compound  space group  functional  result  measured
trigonal Nb₂TiN₃  P3̄m1  PET-OMat-S (machine-learned potential)  bulk modulus 270 GPa  -
trigonal AlGaNAs  P3m1  SCAN  density of states within about 0.2 eV of the Fermi level 0.112 states/eV per atom  -
tetragonal Ga₂Zr₃  P4/mbm  GGA-PBE  density 6.830 g/cm³; mean distance to the nearest neighbour 2.725 Å; lattice constant a 7.353 Å; lattice constant c 3.715 Å; mean distance from the Zr site to its first shell of neighbours 2.881 Å  a = 7.349, c = 3.692 Å (U3Si2 type)
monoclinic AlCdS₂Cl  P2/m  MACE-MPA-0 (machine-learned potential)  bulk modulus 40 GPa  -